Computed values

According to DD-r2SCANH with spin-orbit coupling, tetragonal AgAl₃Sb₂Te₂ (space group P-4m2) has a calculated band gap of 1.6 eV.